Simulation summary

HSE06-D3(BJ)//r2SCAN+rVV10 with a CCSD(T) cluster correction run on α-quartz SiO₂(0001) slab with 9.7 F nm⁻² on the surface, etch step (*O)SiF3 + Cl(g) → *O• + SiClF3(g) (Cl• breaking the last Si-O back bond, from the Si side; once the site has reacted with 1 HF), 1.44 nm² slab cell (remark: this method missed its lab check on barriers; semilocal DFT tends to lower or remove radicals' barriers) finished: forward activation barrier starting from the adsorbed reactant = 2.06 eV, backward barrier from the adsorbed product state = 0.66 eV, Ea,overall (largest rise from any state to a later one, incl. desorption) = 2.06 eV